| Compound | Case | Method | Remark | Segregation energy relative to a substitutional site in bulk Cu (negative = favorable segregation) [eV] |
|---|---|---|---|---|
| fcc Cu Σ9 (221)[1-10] symmetrical tilt grain boundary with Ag impurity | one Cu atom replaced by solute per 0.77 nm² of GB, 2.2 Å from the boundary plane | r2SCAN | this method missed its lab check | -0.11 |